Calculated properties

The (0 1 0) surface of lithium azide (LiN3) (thickness t = 8.2 Å) was studied in HSE06, where its theoretical smallest direct gap equals 5.191 eV.
A Cd-on-Bi substitution (Cd(Bi)) in Zn2BiVO6 [No. 2] (1 out of 4) was studied in r2SCAN, where its M_tot per cell equals 1 μ_B and its largest local spin magnetic moment μ_spin equals 0.652 μ_B.
A Hf-on-Zr substitution (HfZr) (13-fold site) in Fe2Zr3Si4 [No. 12] (1 out of 9) was studied in HSE06 (remark: doubtful: it includes the strain energy of another functional's geometry), where its substitutional energy equals 0.12 eV.
Within PBEsol, ordered Ga0.6Al0.4P [No. 5] is found to have a theoretical smallest direct gap of 1.996 eV.
A Cd-on-Al substitution (CdAl) (12-fold site) in Mn2CoAl3 [No. 123] (1 out of 12) was studied in MACE-MPA-0 (machine-learned potential), where its substitutional energy equals 1.72 eV.
Within r2SCAN, the CaPtAl4(1 1 0) surface [No. 63] (thickness t = 4.0 Å) is found to have a work function φ of 3.77 eV.
The (110) surface of MgRuCoSi [F-43m] (6.2 Å film) was studied in r²SCAN+rVV10, where its DOS within ~0.2 eV of E_F equals 0.797 states/eV per atom.
Ba3Sr3Mg3ZnHg2N3 [Pmmm] was studied in r2SCAN, where its V/N equals 26.2 Å³/atom.
Within LDA, Cu4Al4S4TeSe3 [No. 6] (remark: doubtful: it includes the strain energy of another functional's geometry) is found to have a ΔE_mix vs. Ama2 CuAlSTe and Ama2 CuAlSSe of 9.952 meV/atom.
Within HSE06, an Au-on-Ni substitution (AuNi) in ZrNi2Si2 [No. 139] (1 out of 10) is found to have a DOS within ~0.4 eV of E_F of 0.363 states/eV per atom.
The (11-20) surface of InGaAsSb [P3m1] (8.6 Å film) was studied in PBEsol, where its surface energy per unit area equals 0.47 J/m2.
Within HSE06, Nb4GaTe6Se2 [Imm2] is found to have a DOS within ~0.4 eV of E_F of 0.257 states/eV per atom.
Sc2GaF9 [No. 164] was studied in TASK, where its theoretical bandgap equals 8.15 eV.
AuAsSe [Pca21] was studied in HSE06+D3, where its V/N equals 23.2 Å³/atom.
CaAu2Zn2Ga2 [No. 166] was studied in optB88-vdW (remark: doubtful: it includes the strain energy of another functional's geometry), where its formation energy per atom equals -0.40 eV per atom.
TiNb2C [No. 194] was studied in SevenNet-0 (machine-learned potential), where its C44 equals 23.82 GPa, its Poisson's ratio (Voigt–Reuss–Hill average) equals 0.393, its longitudinal wave velocity of the polycrystalline aggregate equals 5.805 km/s, its S-wave velocity of the polycrystalline material equals 2.440 km/s and its θ_D^el equals 332.9 K.